At the HSE level, YbGe(PO4)2 [C2/c] shows a computed E_g of 1.8 eV.

At the r²SCAN level, NbCr₃Na₂Se₈ [P2/m] shows a computed E_g of 0.3 eV.

At the HSE level, Tl₂CsIF₂ [P2₁/m] shows a computed E_g of 3.8 eV.

According to GW (G0W0@r²SCAN), LaBiOSe2 [P4/nmm] has a computed E_g of 1.2 eV.

According to HSE, MoHfPaO₆ [P3̄1c] has a computed E_g of 3.1 eV.

At the HSE level, hexagonal tricobalt nitride shows a computed E_g of 0.0 eV.

According to HSE, SnAl₂BaS₆ [C2/c] has a computed E_g of 1.6 eV.

According to HSE, Ni₂ZnRb₃F₉ [P3̄m1] has a computed E_g of 6.3 eV.

At the HSE level, C₁₂H₁₁BrO₄S [P1̄] shows a computed E_g of 4.3 eV.

At the r²SCAN level, MnHf₂Si₂ [C2/m] shows a computed E_g of 0.0 eV.

According to HSE, Ni₃MnCr₂P₆O₂₄ [R3] has a computed E_g of 0.2 eV.

According to HSE, K4(H6TeO6)(P4O12)·2H2O [C2/c] has a computed E_g of 5.9 eV.

At the r²SCAN level, Sn₂PtNiTi₂ [Pm] shows a computed E_g of 0.5 eV.

At the r²SCAN level, SnIr₅Mn₂B₂ [P4/mbm] shows a computed E_g of 0.0 eV.

According to r²SCAN, MnAc₂N₄ [P2₁/m] has a computed E_g of 0.0 eV.

At the HSE level, GaCs₄Br₇ [C2] shows a computed E_g of 3.7 eV.